Computed values

Zr_Pd defect 1.9 Å below the Pd(100) surface / BEEF-vdW on rescaled rev-vdW-DF2 geometries (remark: the same calculation in rev-vdW-DF2 missed its lab check on pure metals) / ΔE_sub (Zr from Zr(s), Pd to Pd(s)): -4.10 eV / ΔE_seg (this site minus the equivalent site at 3.9 Å depth): -0.22 eV